1. Sc4GeS3 (I4/mmm): r2SCAN+rVV10 mass per unit volume 3.94 g/cm3, signed distance to the hull of all other phases (positive above) -6 meV per atom, cohesive energy E_c 5.65 eV per atom, total DOS at the Fermi energy 0.36 per eV per atom
2. TmFe6Sn6 (P6/mmm): r2SCAN mass per unit volume 8.94 g/cm3, signed distance to the hull of all other phases (positive above) 61 meV per atom, total DOS at the Fermi energy 0.42 per eV per atom
3. Th(SeO3)(SeO4) (P2_1/c): r2SCAN mass per unit volume 5.57 g/cm3, signed distance to the hull of all other phases (positive above) -35 meV per atom, cohesive energy E_c 4.90 eV per atom
4. CsPrCdTe3 (Cmcm): HSE06+D3 mass per unit volume 5.83 g/cm3, signed distance to the hull of all other phases (positive above) -7 meV per atom; vs lab value: density = 5.515 g/cm³ (orthorhombic, calculated from X-ray cell)
5. Li2Cd3O4 (C2/m): r2SCAN mass per unit volume 6.21 g/cm3, signed distance to the hull of all other phases (positive above) 38 meV per atom, cohesive energy E_c 3.43 eV per atom
6. In28Ga3AlO48 (P-1): r2SCAN mass per unit volume 6.93 g/cm3, signed distance to the hull of all other phases (positive above) 23 meV per atom, cohesive energy E_c 4.59 eV per atom
7. Ca2Al2Ge3 (C2/m): r2SCAN mass per unit volume 3.55 g/cm3, signed distance to the hull of all other phases (positive above) 163 meV per atom, cohesive energy E_c 3.68 eV per atom, total DOS at the Fermi energy 0.18 per eV per atom
8. Ba2HfS4 (I4/mmm): r2SCAN+rVV10 mass per unit volume 5.06 g/cm3, signed distance to the hull of all other phases (positive above) 1 meV per atom, cohesive energy E_c 5.61 eV per atom
9. Er2GaS (Cmcm): r2SCAN mass per unit volume 8.43 g/cm3, signed distance to the hull of all other phases (positive above) 1 meV per atom, total DOS at the Fermi energy 0.36 per eV per atom
10. La3AgSnSe7 (P6_3): r2SCAN+rVV10 mass per unit volume 6.24 g/cm3, signed distance to the hull of all other phases (positive above) -18 meV per atom, cohesive energy E_c 4.83 eV per atom; vs lab value: density = 6.29 g/cm³ (hexagonal, single crystal, X-ray density)
11. HfMoAl (Cmcm): r2SCAN mass per unit volume 9.51 g/cm3, signed distance to the hull of all other phases (positive above) 7 meV per atom, cohesive energy E_c 5.55 eV per atom, total DOS at the Fermi energy 0.61 per eV per atom
12. La3Mo14O30 (P-1): r2SCAN mass per unit volume 7.10 g/cm3, signed distance to the hull of all other phases (positive above) -12 meV per atom, cohesive energy E_c 6.11 eV per atom
13. CaCo2Si3 (I4/mmm): r2SCAN+rVV10 mass per unit volume 4.50 g/cm3, signed distance to the hull of all other phases (positive above) 164 meV per atom, cohesive energy E_c 4.82 eV per atom, total DOS at the Fermi energy 0.53 per eV per atom
14. Ti4In3 (P63/m): r2SCAN mass per unit volume 6.61 g/cm3, signed distance to the hull of all other phases (positive above) 82 meV per atom, cohesive energy E_c 3.87 eV per atom, total DOS at the Fermi energy 0.45 per eV per atom
15. ScVC2 (R-3m): r2SCAN mass per unit volume 4.77 g/cm3, signed distance to the hull of all other phases (positive above) 81 meV per atom, cohesive energy E_c 6.55 eV per atom, total DOS at the Fermi energy 0.18 per eV per atom
16. Cu6Zn3Al (P21/m): r2SCAN mass per unit volume 8.15 g/cm3, signed distance to the hull of all other phases (positive above) 18 meV per atom, cohesive energy E_c 3.27 eV per atom, total DOS at the Fermi energy 0.26 per eV per atom
17. AgSc7B24O48 (P1): r2SCAN mass per unit volume 2.63 g/cm3, signed distance to the hull of all other phases (positive above) 58 meV per atom, cohesive energy E_c 6.69 eV per atom
18. Co2Nb4Se13 (C2/m): r2SCAN+rVV10 mass per unit volume 6.07 g/cm3, signed distance to the hull of all other phases (positive above) 54 meV per atom, cohesive energy E_c 4.51 eV per atom, total DOS at the Fermi energy 0.07 per eV per atom
19. K2ZnTe2 (Ibam): r2SCAN+rVV10 mass per unit volume 3.80 g/cm3, signed distance to the hull of all other phases (positive above) -50 meV per atom, cohesive energy E_c 2.73 eV per atom
20. Ta5Te2 (I4/mmm): r2SCAN+rVV10 mass per unit volume 12.99 g/cm3, signed distance to the hull of all other phases (positive above) -4 meV per atom, cohesive energy E_c 6.82 eV per atom, total DOS at the Fermi energy 0.54 per eV per atom
21. CuGeSiP3 (Cm): LDA mass per unit volume 3.98 g/cm3, signed distance to the hull of all other phases (positive above) 7 meV per atom, total DOS at the Fermi energy 0.09 per eV per atom
22. rhombohedral dibismuth tritelluride (R-3m): rev-vdW-DF2 mass per unit volume 7.62 g/cm3, signed distance to the hull of all other phases (positive above) -55 meV per atom; vs lab value: density = 7.85 g/cm³ (rhombohedral)
23. Li4Cr3Ti3V2O16 (Cm): r2SCAN mass per unit volume 4.11 g/cm3, signed distance to the hull of all other phases (positive above) 34 meV per atom, cohesive energy E_c 5.80 eV per atom
24. KAgPS3 (C2/m): r2SCAN+rVV10 mass per unit volume 3.22 g/cm3, signed distance to the hull of all other phases (positive above) 16 meV per atom, cohesive energy E_c 3.50 eV per atom